Computed values

Within PBEsol, Si: silicon with 1 N and 2 S added, and 4 Si removed, in charge state +1, structure 34ea7d is found to have an energy change from the start of -0.77 eV.